First-principles data

formula & space group & system & method & site-to-site spread in ⁵⁷Fe isomer shift (δ_max − δ_min) [mm/s] & QS of ⁵⁷Fe [mm/s] \\
\hline
Fe2Ga & I4/mmm & element: Fe & r²SCAN & 0.00 & 0.16 \\